Calculated properties

Compound	Symmetry	Method	Photon energy at which the direct absorption coefficient reaches 1 μm⁻¹ [eV]	Calculated optical absorption onset relative to E$_{g}$ [eV]	Photon energy at which the direct absorption coefficient reaches 10 μm⁻¹ [eV]	Direct absorption coefficient at 589 nm [per μm]	Limiting efficiency of a 0.5-micrometre-thick solar cell based on the direct absorption spectrum [%]
K$_{3}$SeBrF$_{6}$	P4/mbm, tetragonal	r2SCAN shifted to the HSE06 gap	5.51	0.05	5.56	0.00	0.0